Simulation summary

[r2SCAN on HSE06 geometries] HfSiO4 (I4_1/amd), nitrogen atom occupying an oxygen lattice site (NO), charge +2, spin 1/2, about C1 symmetry, nucleus: O with 1 Si at 1.60 Å and 2 Hf at 2.14 to 2.31 Å, 2.8 Å from the atom with the most spin (remark: a lower, rearranged state exists): ¹⁷O quadrupolar coupling constant C_Q = -2.59 MHz, net unpaired spin inside the atomic Voronoi polyhedron = 0.030 electrons
[r2SCAN on HSE06 geometries] m-HfO2, oxygen vacancy defect next to a lanthanum atom occupying a hafnium lattice site (VO–LaHf), charge -2, spin 1/2, on the O site with 3 Hf at a mean 2.08 Å, about C1 symmetry, nucleus: O with 3 Hf at 2.05 to 2.10 Å, 3.7 Å from the atom with the most spin: ¹⁷O quadrupolar coupling constant C_Q = 0.86 MHz, net unpaired spin inside the atomic Voronoi polyhedron = 0.059 electrons
[r2SCAN on HSE06 geometries] sapphire (Al2O3), carbon in an interstitial position (C_i), charge +3, spin 1/2, about C1 symmetry, nucleus: O with 1 C at 1.37 Å and 3 Al at 1.95 to 2.24 Å, 1.37 Å from the atom with the most spin (remark: a lower, rearranged state exists): ¹⁷O quadrupolar coupling constant C_Q = -7.90 MHz, net unpaired spin inside the atomic Voronoi polyhedron = 0.070 electrons
[r2SCAN on HSE06 geometries] α-quartz SiO2 (P3_221), silver in an interstitial position (Ag_i), charge +2, spin 1/2, about C2 symmetry, nucleus: O with 2 Si at 1.63 to 1.66 Å and 1 Ag at 2.50 Å, 2.5 Å from the atom with the most spin, mean of 2 alike: ¹⁷O quadrupolar coupling constant C_Q = -4.73 MHz, net unpaired spin inside the atomic Voronoi polyhedron = 0.029 electrons
[r2SCAN on HSE06 geometries] monoclinic ZrO2, hydrogen in an interstitial position next to a carbon atom occupying an oxygen lattice site (H_i–C_O), charge 0, spin 1/2, on the O site with 3 Zr at a mean 2.09 Å, about C1 symmetry, nucleus: O with 3 Zr at 2.06 to 2.16 Å, 2.9 Å from the atom with the most spin (remark: this charge is never the stable one): ¹⁷O quadrupolar coupling constant C_Q = -0.55 MHz, net unpaired spin inside the atomic Voronoi polyhedron = 0.033 electrons
[r2SCAN on HSE06 geometries] wurtzite ZnO, arsenic atom occupying an oxygen lattice site (AsO), charge 0, spin 1/2, about Cs symmetry, nucleus: O with 4 Zn at 1.96 to 1.98 Å, 3.3 Å from the atom with the most spin, mean of 2 alike: ¹⁷O quadrupolar coupling constant C_Q = -0.93 MHz, net unpaired spin inside the atomic Voronoi polyhedron = 0.029 electrons
[r2SCAN on HSE06 geometries] ZnGaInO4 (P2/m), gallium vacancy defect (VGa), Ga and Zn ordered in rows, charge -2, spin 1/2, about Cs symmetry, nucleus: O with 2 Zn at 1.97 Å and 1 Ga at 2.15 Å, with the most spin (remark: this charge is never the stable one; a lower, rearranged state exists; the state is in doubt): ¹⁷O quadrupolar coupling constant C_Q = -11.9 MHz, net unpaired spin inside the atomic Voronoi polyhedron = 0.761 electrons
[r2SCAN on HSE06 geometries] rock-salt MgO, phosphorus atom occupying an oxygen lattice site (PO), charge +1, spin 1, about D3d symmetry, nucleus: O with 6 Mg at 2.10 to 2.16 Å, 2.96 Å from the atom with the most spin, mean of 6 alike: ¹⁷O quadrupolar coupling constant C_Q = 0.96 MHz, net unpaired spin inside the atomic Voronoi polyhedron = 0.081 electrons
[r2SCAN on HSE06 geometries] wurtzite AlN (P6_3mc), nitrogen vacancy defect next to an oxygen atom occupying a nitrogen lattice site (VN–ON), charge +1, spin 1/2, about Cs symmetry, nucleus: O with 4 Al at 1.90 to 1.99 Å, part of the defect, 1.99 Å from the atom with the most spin: ¹⁷O quadrupolar coupling constant C_Q = 0.75 MHz, net unpaired spin inside the atomic Voronoi polyhedron = 0.071 electrons
[r2SCAN on HSE06 geometries] cubic In2O3, nitrogen atom occupying an oxygen lattice site (NO), charge 0, spin 1/2, about C1 symmetry, nucleus: O with 4 In at 2.15 to 2.25 Å, 2.89 Å from the atom with the most spin: ¹⁷O quadrupolar coupling constant C_Q = 2.28 MHz, net unpaired spin inside the atomic Voronoi polyhedron = 0.036 electrons
[r2SCAN on HSE06 geometries] ZrHfO4 (Pc), titanium atom occupying a hafnium lattice site (TiHf), polar orthorhombic phase, Hf and Zr in alternate (001) planes, charge +2, spin 1, about C1 symmetry, nucleus: O with 1 Ti at 1.90 Å, 1 Zr at 2.25 Å and 1 Hf at 2.53 Å, 2.75 Å from the atom with the most spin (remark: a lower, rearranged state exists): ¹⁷O quadrupolar coupling constant C_Q = -6.51 MHz, net unpaired spin inside the atomic Voronoi polyhedron = 0.458 electrons
[r2SCAN on HSE06 geometries] rutile TiO2 (P42/mnm), vacancy of O, charge 0, spin 1, about C1 symmetry, nucleus: O with 3 Ti at 1.88 to 2.03 Å, 2.03 Å from the atom with the most spin (remark: the sign means little, as η is near 1): ¹⁷O quadrupolar coupling constant C_Q = -1.19 MHz
[r2SCAN on HSE06 geometries] Si2N2O (Cmc21), Al on Si's site next to a vacancy of N, charge +1, spin 1/2, about C1 symmetry, nucleus: O with 2 Si at 1.59 to 1.67 Å, 3.65 Å from the atom with the most spin (remark: this charge is never the stable one; not fully relaxed): ¹⁷O quadrupolar coupling constant C_Q = -5.42 MHz, net unpaired spin inside the atomic Voronoi polyhedron = 0.036 electrons
[r2SCAN on HSE06 geometries] hexagonal La2O3 (P-3m1), fluorine atom occupying an oxygen lattice site (FO), charge 0, spin 1/2, on the O site with 6 La at a mean 2.73 Å, about C3v symmetry, nucleus: O with 4 La at 2.32 to 2.38 Å, 2.37 Å from the atom with the most spin, mean of 3 alike (remark: this charge is never the stable one; the defect's images may have set the spin's place): ¹⁷O quadrupolar coupling constant C_Q = 0.93 MHz, net unpaired spin inside the atomic Voronoi polyhedron = 0.057 electrons
[r2SCAN on HSE06 geometries] beta-Ga2O3 (C2/m), C on O's site next to interstitial H, charge 0, spin 1/2, on the O site with 3 Ga at a mean 1.91 Å, about Cs symmetry, nucleus: O with 4 Ga at 1.87 to 2.09 Å, 2.87 Å from the atom with the most spin, mean of 2 alike (remark: this charge is never the stable one): ¹⁷O quadrupolar coupling constant C_Q = -2.48 MHz, net unpaired spin inside the atomic Voronoi polyhedron = 0.029 electrons
[hybrid DFT (HSE06)] rutile GeO2 (P42/mnm), vacancy of Ge, charge -3, spin 1/2, about C1 symmetry, nucleus: O with 2 Ge at 1.77 to 1.78 Å, 2.79 Å from the atom with the most spin (remark: the sign means little, as η is near 1): ¹⁷O quadrupolar coupling constant C_Q = -6.95 MHz, EFG asymmetry parameter η = 0.90